Calculated properties

When the dissociation of adsorbed CH$_{3}$C(CH$_{2}$)OH into adsorbed CH$_{3}$C(CH)OH and H on the Al/Ru-terminated RuAl(110) surface is calculated with rev-vdW-DF2 (remark: this method missed its lab check), the energy barrier for the surface reaction from the adsorbed initial state is 0.16 eV and the E$_{TS}$ − E(gas-phase reactant) is -1.25 eV. When Al(C$_{2}$H$_{5}$)$_{3}$(ads) → Al(C$_{2}$H$_{5}$)$_{2}$(ads) + C$_{2}$H$_{5}$(ads) on Al-terminated ZrAl3-type ZrAl$_{3}$(110) is calculated with r²SCAN+rVV10//rev-vdW-DF2 (remark: the same calculation in rev-vdW-DF2 missed its lab check; it probably has a faster way to split; the saddle is mainly another motion than the bond's breaking; a reactant or product has no intact minimum; further bonds break past the saddle), the energy barrier for the surface reaction from the adsorbed initial state is 0.02 eV and the E$_{TS}$ − E(gas-phase reactant) is -1.52 eV. When splitting of Mo(C$_{6}$H$_{6}$)$_{2}$* into co-products Mo(C$_{6}$H$_{6}$)* and C$_{6}$H$_{6}$* on the (321) face of molybdenum is calculated with optB88-vdW//rev-vdW-DF2 (remark: the same calculation in rev-vdW-DF2 missed its lab check; an adsorbate's ring lies on the surface, and has nearly left its metal; close to its periodic image, so may depend on the cell's size; the barrier may be too low, as DFT didn't follow the whole path; DFT didn't follow the whole path; an earlier saddle may be higher), the energy barrier for the surface reaction from the adsorbed initial state is 0.15 eV. When the reaction Ti(N(CH3)2)2Cl2* → Ti(CH3NCH2)(N(CH3)2)Cl2* + H* on Al-terminated Al3Ti(110) precovered with 2.9 N(CH3)2 per nm² (1.4 nm² cell) is calculated with rev-vdW-DF2 (remark: this method missed its lab check on clean surfaces' barriers; the layer rearranges into a higher form than its reference, and a lower one may exist; the program warned about an electronic state), the energy barrier for the surface reaction from the adsorbed initial state is 1.37 eV. We ran rev-vdW-DF2 on the dissociation of Mo(cyclo[CCHCHCHCH])* into Mo* and cyclo[CCHCHCHCH]* on the Si-terminated Mo$_{5}$Si$_{3}$(110) surface (remark: this method missed its lab check; a much lower path may exist; DFT didn't follow the whole path) and found that its energy barrier for the surface reaction from the adsorbed initial state is 2.64 eV. We ran r²SCAN+rVV10//rev-vdW-DF2 on F elimination from adsorbed SiH$_{2}$F$_{2}$ to adsorbed SiH$_{2}$F on Si-terminated ZrSi$_{2}$(021) (lattice axes c < a < b) (remark: the same calculation in rev-vdW-DF2 missed its lab check; DFT didn't follow the whole path) and found that its energy barrier for the surface reaction from the adsorbed initial state is 0.33 eV and its E$_{TS}$ − E(gas-phase reactant) is -0.04 eV. We ran RPBE//rev-vdW-DF2 on the reaction Ru(dmpd)* → Ru* + dmpd* on Ru(10-15) precovered with 13.3 O per nm² (1.35 nm² cell, dmpd: 2,4-dimethylpentadienyl) (remark: the surface itself rearranges; the layer rearranges into a higher form than its reference, and a lower one may exist; the search may have missed a lower arrangement of the layer; only an estimate, as no saddle converged) and found that its energy barrier for the surface reaction from the adsorbed initial state is 2.68 eV. We ran RPBE//rev-vdW-DF2 on CuI* → Cu* + I*, θ-CuAl$_{2}$(001), Al-terminated, 6.2 C$_{2}$H$_{5}$·nm⁻² pre-adsorbed (1.46 nm² of surface per periodic cell) (remark: the surface itself rearranges; the layer rearranges into a higher form than its reference, and a lower one may exist; the layer has a lower arrangement that the search missed; the barrier may be too high, as the path starts above the reactants' lowest state; the saddle has no imaginary mode on a rigid slab) and found that its energy barrier for the surface reaction from the adsorbed initial state is 0.69 eV. When the reaction N2H4* → NH2NH* + H* on Rh(111) precovered with 1.9 (MeCp) per nm² (1.57 nm² cell) is calculated with RPBE//rev-vdW-DF2, the energy barrier for the surface reaction from the adsorbed initial state is 1.02 eV and the reverse reaction barrier with respect to separately adsorbed products is 1.05 eV. When the surface reaction Ir(CH$_{2}$CHCH$_{2}$)$_{3}$_ads → Ir(CH$_{2}$CHCH$_{2}$)$_{2}$(CH$_{2}$CCH$_{2}$)_ads + H_ads on Ir(111) with 5.6 × 10¹⁴ cm⁻² of preadsorbed NH (1.61 nm² of surface per periodic cell) is calculated with RPBE//rev-vdW-DF2 (remark: the layer has a lower arrangement that the search missed; the search may have missed a lower arrangement of the layer; the reactant is unbound in this method, so this means little), the energy barrier for the surface reaction from the adsorbed initial state is 1.42 eV. We ran r²SCAN+rVV10//rev-vdW-DF2 on dissociation of adsorbed WO$_{2}$Cl$_{2}$ into WOCl$_{2}$* and O* on Si-terminated WSi$_{2}$(112) (tetragonal phase) bearing 4.0 N(CH$_{3}$)$_{2}$ per nm² (1.24 nm² of surface per periodic cell) (remark: the same calculation in rev-vdW-DF2 missed its lab check on clean surfaces' barriers; the surface itself rearranges; the layer rearranges into a higher form than its reference, and a lower one may exist) and found that its energy barrier for the surface reaction from the adsorbed initial state is 1.05 eV and its TS energy shift, covered minus clean surface, gas-referenced is 1.24 eV. We ran RPBE//rev-vdW-DF2 on the bond-breaking step COOH* → CO* + OH* on C54-TiSi$_{2}$(131) (a < b < c) terminated in Si/Ti and found that its energy barrier for the surface reaction from the adsorbed initial state is 0.45 eV.